First-principles data

Crystal; Space group; System; Theory; Result
ordered Hf0.5Ti1.5SiC3; P3m1, #156; +2.4% strain applied along the [11-20] axis; HSE06; computed Eg 1.5 eV
Co2Fe8PdPt; C2/m, #12; -; HSE12s; "density of states within about 0.4 eV of the Fermi energy 0.396 states/eV per atom; spin polarisation of the electronic states near the Fermi level -40.49 %; highest spin magnetic moment among all atomic sites 3.345 μ_B"